Formula & Symmetry & Method & Result & measured \\
\hline
triclinic BaRh$_2$(P$_2$O$_7$)$_2$ & P$\bar{1}$ & r2SCAN & electron density of states mass 5.2 m_e; effective density of conduction states at 300 K 3e+20 per cm³; distance to the next conduction band 0.07 eV; hole mass 4.8 m_e; hole density of states mass 7.7 m_e; effective density of valence states at 300 K 5.4e+20 per cm³ & - \\
low-temperature tetragonal La$_2$NiO$_4$ & - & HSE06 & calculated band gap 3.44 eV & La2NiO4 (K2NiF4 type): band gap = 4.0 eV (stoichiometric, insulating) \\
monoclinic La$_6$GeAs$_2$Te$_3$ & C2/m & r2SCAN+rVV10 & quadrupole coupling size (As) 8.04 MHz; highest NQR line (As) 4.12 MHz & - \\
RbMnTe2 & I-4m2 & r2SCAN + SOC & magnetic anisotropy constant -1.08 MJ/m³; magnetic anisotropy energy -0.93 meV per magnetic atom; spin magnetisation 0.34 T & - \\
orthorhombic BaGaO(BO$_3$) & Pccn & r2SCAN & electron density of states mass 0.52 m_e; effective density of conduction states at 300 K 9.4e+18 per cm³; distance to the next conduction band 0.41 eV; hole mass 10 m_e; hole density of states mass 8.5 m_e; effective density of valence states at 300 K 6.2e+20 per cm³ & - \\
triclinic RbAgNb$_4$P$_2$S$_{20}$ & P1 & r2SCAN+rVV10 & formation energy -0.77 eV per atom & - \\
Cu2CrF6 & Pnnm & r2SCAN+U & quadrupole coupling size (Cr) 5.81 MHz; highest NQR line (Cr) 2.93 MHz & - \\
tetragonal Zr$_2$Pd$_9$In & P4/mmm & r2SCAN & absorption of a small sphere in water (400 to 700 nm) 9.5 μm²/μm³; absorption of a small sphere in water (700 to 1350 nm) 2.3 μm²/μm³ & - \\
Rb3AcTa2O8 & P-3m1 & r2SCAN shifted to the HSE06 gap & onset of direct absorption at 1 per μm 6.26 eV; calculated onset above band gap 0.72 eV; onset of direct absorption at 10 per μm 6.83 eV; direct absorption at 589 nm 0.00 per μm; efficiency of an ideal solar cell 0.5 μm thick by direct absorption 0.0 % & - \\
BaCaSiS4 & P21/m & r2SCAN+rVV10 shifted to the HSE06 gap & refractive index at long wavelengths 2.17; electronic permittivity 4.72; refractive index at 589 nm 2.25; birefringence at long wavelengths 0.045; birefringence at 589 nm 0.048; Abbe number 22 & - \\
CsAu3S2 & P-3m1 & r2SCAN+rVV10 & bulk over shear modulus 2.43; longitudinal sound speed 1.90 km/s; transverse sound speed 0.98 km/s; mean sound speed 1.10 km/s; Debye temperature 108 K; minimum lattice thermal conductivity 0.23 W/(m K) & - \\
LaCuAuSi2 & I-4m2 & r2SCAN & shear modulus 65.9 GPa; Young's modulus 166 GPa; Poisson ratio 0.26; density 8.26 g/cm³; hydrostatic bulk modulus 116 GPa; universal anisotropy index 0.24 & - \\
cubic Sc$_6$Ni$_7$Zn$_{16}$ & Fm$\bar{3}$m & r2SCAN & interband ε2 (3 eV) 9.7; interband ε2 (5 eV) 8.9 & - \\
orthorhombic YPdScSe$_3$ & Cmcm & HSE06 & calculated least direct gap 0.84 eV; calculated band gap with spin-orbit coupling 0.82 eV & - \\
Ca2FeAlO5 & Pnma & r2SCAN+U & distance to the next valence band of its spin 0.00 eV & - \\
orthorhombic Na$_2$HgCl$_4$ & Cmmm & r2SCAN+rVV10 & energy above hull 12 meV/atom; cohesive energy 2.76 eV/atom; density 3.78 g/cm³; formation energy with spin-orbit coupling -1.572 eV/atom & - \\
PbHgCl4 & C2/c & r2SCAN+rVV10 & mean Bader charge (Pb) 1.38 e; mean Bader charge (Hg) 0.95 e; mean Bader charge (Cl) -0.58 e & - \\
orthorhombic ScAu$_6$Zn$_5$ & Cmmm & r2SCAN & formation energy -0.34 eV per atom & - \\
cubic ScRh$_2$Sb & Fm$\bar{3}$m & r2SCAN & nearest neighbours (Rh–Sb) 2.78 Å; nearest neighbours (Sc–Rh) 2.78 Å & - \\
Th2S3-type Ti$_2$O$_3$ & - & r2SCAN+U & mean Bader charge (Ti) 1.98 e; mean Bader charge (O) -1.32 e & - \\
monoclinic SrAg$_3$Ga$_3$ & P2$_1$/m & r2SCAN & mean Bader charge (Sr) 1.39 e; mean Bader charge (Ag) -0.30 e; mean Bader charge (Ga) -0.16 e & - \\
monoclinic SrCaAg$_2$F$_6$ & P2$_1$/c & r2SCAN shifted to the HSE06 gap & refractive index at long wavelengths 1.55; electronic permittivity 2.41; refractive index at 589 nm 1.57; birefringence at long wavelengths 0.010; birefringence at 589 nm 0.011; Abbe number 60 & - \\
triclinic V$_4$OF$_{11}$ & P1 & r2SCAN+U & other spins edge below the valence band top 3.01 eV; other spins edge above the conduction band bottom 1.12 eV & - \\
trigonal Cr$_2$C & P$\bar{3}$m1 & r2SCAN & shear modulus 133 GPa; Young's modulus 307 GPa; Poisson ratio 0.15; density 6.35 g/cm³; hydrostatic bulk modulus 147 GPa; universal anisotropy index 0.48 & - \\